ωB97M-V/SMD//B3LYP-D4 with 12 explicit outer waters gives the water-solvated [TaO(C<sub>2</sub>H<sub>4</sub>NO<sub>2</sub>)(OH)<sub>2</sub>(H<sub>2</sub>O)] complex (octahedral, singlet, ligand bound by 1 amine N and 1 carboxyl O; ligand, in any protonation state: glycinate) a summed IAO partial charge of the outer waters of -0.07 e. ωB97M-V/SMD//B3LYP-D4 with 12 explicit outer waters predicts that aqueous [Sn(C2H3O2)(H2O)3]⁺ (seesaw, singlet, ligand bound by 1 carboxyl O; ligand, in any protonation state: acetate) has a summed IAO partial charge of the outer waters of 0.18 e. ωB97M-V/SMD//B3LYP-D4 with 12 explicit outer waters predicts that the [Ru(C<sub>3</sub>H<sub>4</sub>N<sub>2</sub>)<sub>2</sub>(H<sub>2</sub>O)<sub>4</sub>]3+ cation in aqueous media (octahedral, doublet, ligand bound by 2 ring N, protonated at ring N ×2; ligand, in any protonation state: pyrazole) has a summed IAO partial charge of the outer waters of 0.81 e. ωB97M-V/SMD//B3LYP-D4 with 12 explicit outer waters gives the aqueous species Ge(C<sub>2</sub>H<sub>3</sub>O<sub>2</sub>)(OH)<sub>4</sub>⁻ (trigonal bipyramidal, singlet, ligand bound by 1 carboxyl O; ligand, in any protonation state: acetate) a summed IAO partial charge of the outer waters of -0.24 e. ωB97M-V/SMD//B3LYP-D4 with 12 explicit outer waters predicts that aqueous [Ti(SO4)(H2O)5]²⁺ (pentagonal bipyramidal, singlet, ligand bound by 2 sulfuryl O; ligand, in any protonation state: sulfate) (remark: a species may have a lower form) has a summed IAO partial charge of the outer waters of 0.87 e. ωB97M-V/SMD//B3LYP-D4 with 12 explicit outer waters predicts that the water-solvated [TaO(C<sub>4</sub>H<sub>5</sub>O<sub>4</sub>)(OH)<sub>2</sub>(H<sub>2</sub>O)<sub>2</sub>] complex (octahedral, singlet, ligand bound by 1 carboxyl O, protonated at carboxyl O; ligand, in any protonation state: succinate) has a summed IAO partial charge of the outer waters of 0.18 e. ωB97M-V/SMD//B3LYP-D4 with 12 explicit outer waters gives Hg(C<sub>3</sub>H<sub>4</sub>N<sub>2</sub>)(OH)(H<sub>2</sub>O)<sub>2</sub>⁺ (aq) (seesaw, singlet, ligand bound by 1 ring N, protonated at ring N; ligand, in any protonation state: imidazole) a summed IAO partial charge of the outer waters of 0.09 e. ωB97M-V/SMD//B3LYP-D4 with 12 explicit outer waters gives the aqueous species CrCl<sub>2</sub>(OH)<sub>3</sub>(H<sub>2</sub>O)²⁻ (quartet state, octahedral geometry) a summed IAO partial charge of the outer waters of -0.61 e. ωB97M-V/SMD//B3LYP-D4 with 12 explicit outer waters predicts that the water-solvated [Sn(H<sub>2</sub>PO<sub>4</sub>)(OH)<sub>3</sub>(H<sub>2</sub>O)<sub>2</sub>] complex (octahedral, singlet, ligand bound by 1 phosphoryl O, protonated at phosphoryl O ×2; ligand, in any protonation state: phosphate) has a summed IAO partial charge of the outer waters of 0.11 e. ωB97M-V/SMD//B3LYP-D4 with 12 explicit outer waters gives the water-solvated [MoO<sub>2</sub>(C<sub>2</sub>H<sub>4</sub>NO<sub>2</sub>)(OH)(H<sub>2</sub>O)] complex (octahedral, singlet, ligand bound by 1 amine N and 1 carboxyl O; ligand, in any protonation state: glycinate) a summed IAO partial charge of the outer waters of 0.00 e. ωB97M-V/SMD//B3LYP-D4 with 12 explicit outer waters predicts that aqueous [Fe(C2O4)(H2O)4]⁺ (octahedral, sextet, ligand bound by 2 carboxyl O; ligand, in any protonation state: oxalate) has a summed IAO partial charge of the outer waters of 0.52 e. ωB97M-V/SMD//B3LYP-D4 with 12 explicit outer waters gives Hg(C<sub>2</sub>H<sub>3</sub>O<sub>2</sub>)(H<sub>2</sub>O)<sub>3</sub>⁺ (aq) (tetrahedral, singlet, ligand bound by 1 carboxyl O; ligand, in any protonation state: acetate) (remark: a structure keeps a stray imaginary mode) a summed IAO partial charge of the outer waters of 0.28 e. ωB97M-V/SMD//B3LYP-D4 with 12 explicit outer waters predicts that the aqueous species Al(C<sub>6</sub>H<sub>4</sub>O<sub>2</sub>)<sub>2</sub>(H<sub>2</sub>O)<sub>2</sub>⁻ (octahedral, singlet, ligand bound by 4 phenolic O; ligand, in any protonation state: catecholate) has a summed IAO partial charge of the outer waters of -0.16 e. ωB97M-V/SMD//B3LYP-D4 with 12 explicit outer waters gives the aqueous species LaF<sub>4</sub>(H<sub>2</sub>O)<sub>3</sub>⁻ (pent. bipyramidal, mult. = 1) a summed IAO partial charge of the outer waters of -0.38 e. ωB97M-V/SMD//B3LYP-D4 with 12 explicit outer waters gives aqueous [Cu(C2H3N3)(H2O)5]²⁺ (octahedral, doublet, ligand bound by 1 ring N, protonated at ring N; ligand, in any protonation state: 1,2,3-triazole) a summed IAO partial charge of the outer waters of 0.47 e. ωB97M-V/SMD//B3LYP-D4 with 12 explicit outer waters predicts that the aqueous species Zn(C<sub>10</sub>H<sub>12</sub>N<sub>2</sub>O<sub>8</sub>)²⁻ (octahedral, singlet, ligand bound by 2 amine N and 4 carboxyl O; ligand, in any protonation state: ethylenediaminetetraacetate) has a summed IAO partial charge of the outer waters of -0.68 e. ωB97M-V/SMD//B3LYP-D4 with 12 explicit outer waters predicts that aqueous [Pb(C6H5N3)(H2O)4]²⁺ (roughly square pyramidal, singlet, ligand bound by 1 ring N, protonated at ring N; ligand, in any protonation state: benzotriazole) has a summed IAO partial charge of the outer waters of 0.37 e. ωB97M-V/SMD//B3LYP-D4 with 12 explicit outer waters predicts that the water-solvated [As(H<sub>2</sub>PO<sub>4</sub>)(OH)<sub>2</sub>] complex (trigonal pyramidal, singlet, ligand bound by 1 phosphoryl O, protonated at phosphoryl O ×2; ligand, in any protonation state: phosphate) has a summed IAO partial charge of the outer waters of 0.08 e. ωB97M-V/SMD//B3LYP-D4 with 12 explicit outer waters gives [Hg(NH<sub>3</sub>)<sub>3</sub>(H<sub>2</sub>O)<sub>2</sub>]2+ in water (trigonal bipyramidal, spin multiplicity 1) a summed IAO partial charge of the outer waters of 0.26 e. ωB97M-V/SMD//B3LYP-D4 with 12 explicit outer waters predicts that the water-solvated [ZrF<sub>2</sub>(OH)<sub>2</sub>(H<sub>2</sub>O)<sub>2</sub>] complex (octahedral, S = 0) has a summed IAO partial charge of the outer waters of 0.24 e. ωB97M-V/SMD//B3LYP-D4 with 12 explicit outer waters predicts that [RuF3(OH)(H2O)2]⁻ in aqueous solution (octahedral, doublet) has a summed IAO partial charge of the outer waters of -0.19 e. ωB97M-V/SMD//B3LYP-D4 with 12 explicit outer waters predicts that [Mg(NH<sub>2</sub>OH)(H<sub>2</sub>O)<sub>5</sub>]2+ in water (octahedral, singlet, ligand bound by 1 O on N, protonated at amine N; ligand, in any protonation state: hydroxylamine) has a summed IAO partial charge of the outer waters of 0.39 e. ωB97M-V/SMD//B3LYP-D4 with 12 explicit outer waters gives aqueous [Sr(HPO4)(H2O)7] (square antiprismatic, singlet, ligand bound by 1 phosphoryl O, protonated at phosphoryl O; ligand, in any protonation state: phosphate) a summed IAO partial charge of the outer waters of -0.08 e. ωB97M-V/SMD//B3LYP-D4 with 12 explicit outer waters gives aqueous [Ru(C2H3O2)2(H2O)4]⁺ (octahedral, doublet, ligand bound by 2 carboxyl O; ligand, in any protonation state: acetate) a summed IAO partial charge of the outer waters of 0.37 e. ωB97M-V/SMD//B3LYP-D4 with 12 explicit outer waters predicts that [Al(C<sub>7</sub>H<sub>5</sub>O<sub>2</sub>)(H<sub>2</sub>O)<sub>5</sub>]2+ in water (octahedral, singlet, ligand bound by 1 carboxyl O; ligand, in any protonation state: benzoate) has a summed IAO partial charge of the outer waters of 0.72 e. ωB97M-V/SMD//B3LYP-D4 with 12 explicit outer waters predicts that aqueous [BiCl5(H2O)]²⁻ (octahedral, singlet) (remark: a species may have a lower form) has a summed IAO partial charge of the outer waters of -0.33 e. ωB97M-V/SMD//B3LYP-D4 with 12 explicit outer waters predicts that the aqueous species SnCl<sub>3</sub>(OH)<sub>2</sub>(H<sub>2</sub>O)⁻ (octahedral, S = 0) has a summed IAO partial charge of the outer waters of -0.07 e. ωB97M-V/SMD//B3LYP-D4 with 12 explicit outer waters gives aqueous [Ga(NH3)4(H2O)2]³⁺ (octahedral, singlet) a summed IAO partial charge of the outer waters of 0.48 e. ωB97M-V/SMD//B3LYP-D4 with 12 explicit outer waters predicts that aqueous [Ga(C6H4O2)2(H2O)]⁻ (trigonal bipyramidal, singlet, ligand bound by 4 phenolic O; ligand, in any protonation state: catecholate) has a summed IAO partial charge of the outer waters of -0.20 e. ωB97M-V/SMD//B3LYP-D4 with 12 explicit outer waters predicts that aqueous [Fe(C3H2O4)2(H2O)2]⁻ (octahedral, sextet, ligand bound by 4 carboxyl O; ligand, in any protonation state: malonate) has a summed IAO partial charge of the outer waters of -0.09 e. ωB97M-V/SMD//B3LYP-D4 with 12 explicit outer waters gives aqueous [In(C5H7O2)(H2O)4]²⁺ (octahedral, singlet, ligand bound by 2 carbonyl O; ligand, in any protonation state: acetylacetonate) a summed IAO partial charge of the outer waters of 0.59 e. ωB97M-V/SMD//B3LYP-D4 with 12 explicit outer waters gives Ga(C<sub>6</sub>H<sub>6</sub>O<sub>7</sub>)(H<sub>2</sub>O)<sub>4</sub>⁺ (aq) (octahedral, singlet, ligand bound by 1 alcohol O and 1 carboxyl O, protonated at carboxyl O ×2; ligand, in any protonation state: citrate) a summed IAO partial charge of the outer waters of 0.56 e.